Computed values

Mg6RhBi2 (P-62m), (10-10) surface, 7.0 Å film; HSE03; DOS within ~0.2 eV of E_F: 0.162 states/eV per atom
cubic antiperovskite SnCa3O, Bi-for-Sn substitution (Bi_Sn), 1 in every 8 substituted; r2SCAN meta-GGA; unit-cell parameter a: 4.819 angstrom; mean distance between the dopant and its 12 nearest neighbours: 3.451 angstrom; volume change per atom: 0.032 %
TiZrGe (#46); MACE-MPA-0 (machine-learned potential); Hill-averaged shear modulus G_H: 60.94 GPa; E_VRH: 154.7 GPa; highest Gamma-point phonon wavenumber of the calculated cell: 212.2 1/cm; mixing energy relative to Zr2Ge and Ti2Ge in the I4/mcm structure: 48.87 meV per atom; ν (Hill average): 0.269; polycrystalline longitudinal elastic wave velocity v_l: 5.476 km/s
MnBaCO3F2 (#176), H-for-O substitution (H_O), 1 in every 18 substituted; r2SCAN meta-GGA; energy of substitution: 5.23 eV
Li2HfCl6, Br substituting for Cl in a sheet, 1 in 24; DFT (PBEsol); E_vac − E_VBM: 7.71 eV
La2RuSi (R3m), (11-20) surface, 10.4 Å film; HSE06 hybrid DFT; theoretical energy band gap: 0.00 eV
MnMoV2 (#225); r2SCAN meta-GGA; V/N: 13.0 Å³/atom
CuIrBa2O6 (#225), Ni-for-Cu substitution (Ni_Cu), 1 in every 4 substituted; HSE06 hybrid DFT; DOS within ~0.4 eV of E_F: 0.002 states/eV per atom; total spin magnetic moment of the cell: 17 μ_B; largest atomic spin magnetic moment: 1.794 μ_B
InAu3Zr4 (#123), neutral Au self-interstitial (Au_i), relative to the pure elements, supercell of 32 atoms; DFT (PBEsol); formation enthalpy: 2.08 eV
Hf3SiC (#63), (1 1 0) slab, d_slab = 9.7 Å; BEEF-vdW; theoretical energy band gap: 0.00 eV
ordered Sb2Se1.5Te1.5, neutral vacancy on the Sb sublattice (V_Sb) (site 1 of 4) in a sheet, simulation box of 20 atoms; r2SCAN+D4 (remark: doubtful); E_vac − E_F: 4.55 eV
Au2InSb (#187); HSE06 hybrid DFT; DOS within ~0.4 eV of E_F: 0.297 states/eV per atom
ScNaCs2H6, (110) thin film, thickness of about 9 Å, with substitution of the outermost H by F; HSEsol; theoretical energy band gap: 4.08 eV
Zn2Sc2O5 (#160), neutral vacancy on the O sublattice (V_O) (site 5 of 5), relative to the pure elements, supercell of 36 atoms; DFT (PBEsol); formation enthalpy: 5.15 eV
GaPd2Mg (#225), (1 1 0) slab, d_slab = 4.4 Å; r2SCAN meta-GGA (remark: doubtful); E_vac − E_F: 4.08 eV
ordered HfS1.5Se0.5 (#11), two-dimensional crystal, 1-layer; r2SCAN+rVV10 (remark: doubtful: it includes the strain energy of another functional's geometry); enthalpy of formation: -1.73 eV/atom